Calculated properties

When Pt(CH3)3Cp adsorbed on Si-terminated PtSi(011) (axes b < a < c) precovered with 17.7 Pt per nm² (1.58 nm² cell) is calculated with rev-vdW-DF2, the shortest Pt(adsorbate)–Pt(surface) bond length is 2.81 angstrom, the closest C(ads)–Pt(surf) contact is 2.15 angstrom, the longest intra-adsorbate Pt-C bond length is 2.35 angstrom and the r$_{max}$(C–C), adsorbate-internal bonds is 1.49 angstrom.